First-principles data

rhombohedral CoSc7Cl12 (R-3, #148), p-type conduction; HSE06 with spin–orbit coupling; Seebeck coefficient α for a doping density of 1e+18/cm³ at 900 K 329 uV/K; Seebeck coefficient α for a doping density of 1e+19/cm³ at 900 K 338 uV/K; Seebeck coefficient α for a doping density of 1e+20/cm³ at 900 K 348 uV/K; Seebeck coefficient α for a doping density of 1e+21/cm³ at 900 K 188 uV/K
tetragonal Zn2SiO4 (zinc silicate) (I-42m, #121), CB electrons; HSE06 with spin–orbit coupling; Seebeck coefficient α for a doping density of 1e+18/cm³ at 900 K -513 uV/K; Seebeck coefficient α for a doping density of 1e+19/cm³ at 900 K -317 uV/K; Seebeck coefficient α for a doping density of 1e+20/cm³ at 900 K -139 uV/K
monoclinic scandium oxide, CB electrons; HSE06 with spin–orbit coupling; Seebeck coefficient α for a doping density of 1e+18/cm³ at 900 K -741 uV/K; Seebeck coefficient α for a doping density of 1e+19/cm³ at 900 K -542 uV/K; Seebeck coefficient α for a doping density of 1e+20/cm³ at 900 K -347 uV/K; Seebeck coefficient α for a doping density of 1e+21/cm³ at 900 K -167 uV/K
tetragonal AgIn5Se8 (P-42m, #111), CB electrons; HSE06 with spin–orbit coupling; Seebeck coefficient α for a doping density of 1e+18/cm³ at 900 K -397 uV/K; Seebeck coefficient α for a doping density of 1e+19/cm³ at 900 K -210 uV/K; Seebeck coefficient α for a doping density of 1e+20/cm³ at 900 K -76 uV/K
Sr2YNbO6 (P21/c), electrons; r²SCAN with spin–orbit coupling; Seebeck coefficient α for a doping density of 1e+18/cm³ at 900 K -771 uV/K; Seebeck coefficient α for a doping density of 1e+19/cm³ at 900 K -573 uV/K; Seebeck coefficient α for a doping density of 1e+20/cm³ at 900 K -377 uV/K; Seebeck coefficient α for a doping density of 1e+21/cm³ at 900 K -190 uV/K
Al(OH)2Cl·2H2O (C2/c), electrons; HSE06 with spin–orbit coupling; Seebeck coefficient α for a doping density of 1e+18/cm³ at 900 K -544 uV/K; Seebeck coefficient α for a doping density of 1e+19/cm³ at 900 K -347 uV/K; Seebeck coefficient α for a doping density of 1e+20/cm³ at 900 K -164 uV/K
Ta4Co5As5 (I-4), electrons; r²SCAN with spin–orbit coupling (remark: The undoped crystal's own electrons and holes change the coefficient by 10 μV/K or more up to 10¹⁸ per cm³ at 900 K, and the second set's often at heavier doping and lower temperature too. Those values hang on the gap, and on giving electrons and holes the same relaxation time. r2SCAN usually makes a gap too narrow. HSE06 gives these bands a gap of 1.81 eV); Seebeck coefficient α for a doping density of 1e+18/cm³ at 900 K -754 uV/K; Seebeck coefficient α for a doping density of 1e+19/cm³ at 900 K -620 uV/K; Seebeck coefficient α for a doping density of 1e+20/cm³ at 900 K -422 uV/K; Seebeck coefficient α for a doping density of 1e+21/cm³ at 900 K -226 uV/K
trigonal RbGeIO6 (P312, #149), p-type conduction; HSE06 with spin–orbit coupling (remark: The holes are so heavy that they may hop rather than move in bands, which the calculation assumes); Seebeck coefficient α for a doping density of 1e+18/cm³ at 900 K 914 uV/K; Seebeck coefficient α for a doping density of 1e+19/cm³ at 900 K 716 uV/K; Seebeck coefficient α for a doping density of 1e+20/cm³ at 900 K 518 uV/K; Seebeck coefficient α for a doping density of 1e+21/cm³ at 900 K 318 uV/K
hexahydroborite (Ca[B(OH)4]2·2H2O), CB electrons; HSE06 with spin–orbit coupling; Seebeck coefficient α for a doping density of 1e+18/cm³ at 900 K -559 uV/K; Seebeck coefficient α for a doping density of 1e+19/cm³ at 900 K -362 uV/K; Seebeck coefficient α for a doping density of 1e+20/cm³ at 900 K -176 uV/K
monoclinic Hg3O2Cl2 (P21/c, #14), p-type conduction; HSE06 with spin–orbit coupling; Seebeck coefficient α for a doping density of 1e+18/cm³ at 900 K 776 uV/K; Seebeck coefficient α for a doping density of 1e+19/cm³ at 900 K 602 uV/K; Seebeck coefficient α for a doping density of 1e+20/cm³ at 900 K 404 uV/K; Seebeck coefficient α for a doping density of 1e+21/cm³ at 900 K 208 uV/K
Na2(NH3)2B12H12 (P-3m1), holes; r²SCAN with spin–orbit coupling (remark: The holes are so heavy that they may hop rather than move in bands, which the calculation assumes); Seebeck coefficient α for a doping density of 1e+18/cm³ at 900 K 879 uV/K; Seebeck coefficient α for a doping density of 1e+19/cm³ at 900 K 681 uV/K; Seebeck coefficient α for a doping density of 1e+20/cm³ at 900 K 482 uV/K; Seebeck coefficient α for a doping density of 1e+21/cm³ at 900 K 283 uV/K
trigonal CaCd2Sb2 (P-3m1, #164), CB electrons; r²SCAN with spin–orbit coupling (remark: The undoped crystal's own electrons and holes change the coefficient by 10 μV/K or more up to 10¹⁸ per cm³ at 600 K and up to 10¹⁹ at 900 K, and the second set's often at heavier doping and lower temperature too. Those values hang on the gap, and on giving electrons and holes the same relaxation time. r2SCAN usually makes a gap too narrow. HSE06 gives these bands a gap of 0.56 eV); Seebeck coefficient α for a doping density of 1e+18/cm³ at 900 K -170 uV/K; Seebeck coefficient α for a doping density of 1e+19/cm³ at 900 K -326 uV/K; Seebeck coefficient α for a doping density of 1e+20/cm³ at 900 K -229 uV/K; Seebeck coefficient α for a doping density of 1e+21/cm³ at 900 K -85 uV/K
rhombohedral YWN3 (R3c, #161), p-type conduction; HSE06 with spin–orbit coupling; Seebeck coefficient α for a doping density of 1e+18/cm³ at 900 K 828 uV/K; Seebeck coefficient α for a doping density of 1e+19/cm³ at 900 K 629 uV/K; Seebeck coefficient α for a doping density of 1e+20/cm³ at 900 K 431 uV/K; Seebeck coefficient α for a doping density of 1e+21/cm³ at 900 K 236 uV/K
tetragonal SrAu2F12 (strontium hexafluoroaurate) (P-4m2, #115), CB electrons; r²SCAN with spin–orbit coupling; Seebeck coefficient α for a doping density of 1e+18/cm³ at 900 K -772 uV/K; Seebeck coefficient α for a doping density of 1e+19/cm³ at 900 K -574 uV/K; Seebeck coefficient α for a doping density of 1e+20/cm³ at 900 K -376 uV/K; Seebeck coefficient α for a doping density of 1e+21/cm³ at 900 K -185 uV/K
AgCu2TaSe4 (P-42m), holes; HSE06 with spin–orbit coupling; Seebeck coefficient α for a doping density of 1e+18/cm³ at 900 K 694 uV/K; Seebeck coefficient α for a doping density of 1e+19/cm³ at 900 K 496 uV/K; Seebeck coefficient α for a doping density of 1e+20/cm³ at 900 K 303 uV/K; Seebeck coefficient α for a doping density of 1e+21/cm³ at 900 K 132 uV/K
cubic Ag3NbS4 (P-43m, #215), p-type conduction; r²SCAN with spin–orbit coupling; Seebeck coefficient α for a doping density of 1e+18/cm³ at 900 K 739 uV/K; Seebeck coefficient α for a doping density of 1e+19/cm³ at 900 K 540 uV/K; Seebeck coefficient α for a doping density of 1e+20/cm³ at 900 K 344 uV/K; Seebeck coefficient α for a doping density of 1e+21/cm³ at 900 K 158 uV/K